## Al8CoCu2Ni2Pt3 (space group I4mm, no. 107)
GAM results
remark: doubtful: it includes the strain energy of another functional's geometry
alloy formation enthalpy from the P4mm parent compounds Co2NiCuAl4 and Pt2NiCuAl4: 8.325 meV/atom

## As5La6P(0 1 0) surface (space group C2/m, no. 12), film 6.5 angstroms in thickness
HSE06 results
remark: doubtful: it includes the strain energy of another functional's geometry
surface energy σ: 1.29 J/m²

## CdSbTl3 (space group P2_1/m, no. 11)
LDA results
density of states N(E) averaged over approximately EF ± 0.4 eV: 0.431 states/eV per atom

## ordered InSe0.5S0.5 (space group Pmn2_1, no. 31), sheet, 2-layer stack
HSE06+D3 results
energy of cleavage: 0.19 J/m²

## perovskite LaLuO3, barium replacing lanthanum (Ba_La), 1 of 8 replaced
PBEsol results
calculated largest energy gap near the Fermi level: 4.133 eV
calculated E_gap (HOMO-LUMO): 0.000 eV
expt.: undoped LaLuO3 (perovskite, Pnma): optical gap = 5.6 eV

## NbAu2 (space group P6/mmm), Na substituting for Nb, 1 in 9
PBEsol results
remark: doubtful
substitution energy E_sub: 0.88 eV

## AlCuNiZr (space group P-6m2, no. 187), titanium replacing zirconium (Ti_Zr) (8-fold site), 1 of 8 replaced
HSE06 results
density of states N(E) averaged over approximately EF ± 0.4 eV: 0.443 states/eV per atom

## FePt2V (space group Pmmn, no. 59)
PBEsol+DMFT results
largest long-lived d-shell local moment in the paramagnetic state: 2.024 μB
highest instantaneous on-site magnetic moment of the d electrons: 2.485 μB

## In2Ga2N3As (space group P3m1), (11-20) surface, 8.9 Å film
HSE06 results
ionization potential: 4.97 eV

## YZr3 (space group P63/mmc), (10-11) surface, 7.7 Å film
MGGAC results
density of states N(E) averaged over approximately EF ± 0.2 eV: 0.999 states/eV per atom

## tetragonal CoRh2Sb
PBEsol results
cell volume per atom: 14.2 A^3/atom

## NbO4Zr (space group C2/m, no. 12), neutral missing zirconium atom (V_Zr), 36-atom simulation cell
HSE06 results
calculated largest energy gap near the Fermi level: 3.163 eV
calculated E_gap (HOMO-LUMO): 1.559 eV

## AlTi6Zn (space group Pm-3, no. 200)
AM05 results
density of states N(E) averaged over approximately EF ± 0.4 eV: 1.246 states/eV per atom

## Ga3Mg4Pt2, (100) film, ~14 Å thick, indexed on the ordered crystal's axes, outermost Mg replaced by In
PBEsol results
average nearest-neighbour interatomic distance: 2.642 Å
vertical height h between the lowest and highest atoms: 12.73 Å
nearest-neighbour separation between a substitutional atom and the host film: 2.853 Å

## Cd5S2Se3 (space group I-4m2)
HSE06 results
cell volume per atom: 27.5 A^3/atom

## Al3IrRu2Sc3(10-10) surface (space group P-62m, no. 189), film 17.6 angstroms in thickness
r²SCAN+SOC results
density of states N(E) averaged over approximately EF ± 0.2 eV: 0.542 states/eV per atom